Formula & Symmetry & Case & Method & Remark & Result & experimental value \\
\hline
Cs2AgBiCl6 double perovskite & Fm-3m & - & r2SCAN+rVV10 & - & bulk modulus B0 32 GPa & - \\
cubic FeRu16Si15(311) surface & Fm-3m & - & r2SCAN & - & specific surface energy 2.31 J/m² & - \\
tetragonal Cu2ZnGeTe4 & I-4 & - & HSE06 & - & net spin moment 0.00 μB/atom & - \\
rhombohedral HgIn4As4Se & R3m & - & HSE06 & - & computed Eg (direct) 0.30 eV & - \\
orthorhombic Mn3Pt7 & Cmmm & - & r2SCAN & - & ΔEf -0.56 eV per atom & - \\
trigonal MgGe4O9 & P321 & - & HSE06 & - & computed band-gap energy 4.26 eV & - \\
hexagonal YPt2Zn3 & P6/mmm & - & r2SCAN & - & bulk modulus B0 137 GPa & - \\
trigonal Mg2Mn2Nb2O9 & P-3c1 & - & r2SCAN & - & bulk modulus B0 159 GPa & - \\
orthorhombic Ti2NbTl(110) surface & Cmcm & - & r2SCAN & on (110), O next to Ti, H to Nb and Ti & r2SCAN activation energy for dissociation of adsorbed H2O 0.33 eV; transition-state energy ETS for dissociative adsorption of H2O (r²SCAN) -0.648 eV; r2SCAN dissociative adsorption energy of H2O (adjacent fragments) -2.50 eV & - \\
tetragonal SrAg2GeSe4 & I-4 & - & HSE06 & - & ΔEf -0.71 eV per atom & - \\
rhombohedral Sc2Ag2Zn15 & R-3m & - & r2SCAN & - & bulk modulus B0 100 GPa & - \\
cubic ZrO2 & - & - & r2SCAN & - & D_calc 6.21 g/cm³; ΔE vs. competing phases 56 meV per atom; atomisation energy per atom 7.48 eV per atom & density 5.9 g/cm³ (cubic, stabilised with CaO); ZrO2 (P21/c): cohesive energy 7.59 eV per atom (atomization enthalpy at 298 K, from measured heats, thermochemical cycle) \\
monoclinic K6Si2O7 & P21/c & - & evGW0 from r2SCAN & - & minimum direct band gap (evGW0) 7.07 eV & - \\
tetragonal Ho5Tl3(310) surface & I4/mcm & - & r2SCAN & - & specific surface energy 1.12 J/m² & - \\
V7Ge & Pm-3 & (321) surface & r2SCAN & - & work function φ 3.85 eV & - \\
hexagonal Rb3Mo2Cl9 & P63/mmc & - & r2SCAN+U+rVV10 & - & computed band-gap energy 3.56 eV & - \\